tetragonal BMo
functional: r2SCAN + Boltzmann transport
remark: this method missed its lab check
electrical resistivity due to phonon scattering at 295 K, current along a: 12.0 uOhm cm
ρ_ph along the c axis at 295 K: 16.2 uOhm cm
ρ_ph,avg at 295 K (average over directions): 13.1 uOhm cm